Simulation summary

r2SCAN+rVV10 gives HfO2, o-phase, Pbca, antipolar (in-plane lattice fixed to the polar phase's (001) plane at 0% biaxial strain, most stable orientation of this phase) an effective coordination number of Hf of 6.9, a mean bond length of Hf of 2.133 Å, an effective coordination number of O of 3.5 and a mean bond length of O of 2.131 Å.